According to HSE06, Ta3Mn in Cmmm (on the lattice of W3Mn) (remark: without LO-TO splitting) has a top optical phonon of 260 cm-1. At the WC level, rhombohedral CaZnSe2 in R-3m, No. 166 shows a bulk modulus of 65 GPa. According to SCAN, Cs2TiBr6 in Fm-3m has a volume of 34.5 Å³/atom. At the PBEsol level, L12 CrPd3 in Pm-3m (remark: not the ground state) shows a net moment of 0.65 μB/atom. At the LDA level, Pb2CdS2Se in Cm (remark: doubtful: it includes the strain energy of another functional's geometry) shows an energy of formation of -0.52 eV/atom. According to PET-MAD-S 1.6 (machine-learned potential), monoclinic InGaAl2Sb2As2 in Cm, No. 8 (+3.6% [010] uniaxial strain, lateral dimensions fixed) (remark: without LO-TO splitting) has a top optical phonon of 329 cm-1. According to HSE06+D3(BJ), rhombohedral AlZn3GaSe6 in R3m, No. 160 (at the lattice parameters of ScZn3GaSe6) has a calculated smallest direct gap of 0.324 eV. According to SevenNet-0 (machine-learned potential), L12 ZnPt3 in Pm-3m, No. 221 (remark: without LO-TO splitting) has a top optical phonon of 159 cm-1. At the r2SCAN level, rhombohedral Mo3C2 in R-3c, No. 167 shows a lattice constant a of 5.160 Å, a lattice constant c of 15.21 Å, a density of 8.862 g/cm³ and a mean distance to the nearest neighbour of 2.097 Å. At the HSE06 level, cubic HfRuCoAl in F-43m, No. 216 shows a volume of 14.2 Å³/atom. According to LDA, trigonal CsNaSeF6 in P312, No. 149 (+2% equibiaxial strain in (0001)) has a calculated band gap of 4.38 eV. At the r2SCAN level, CGe3Si8 in P3m1 shows an energy of formation of 0.18 eV/atom.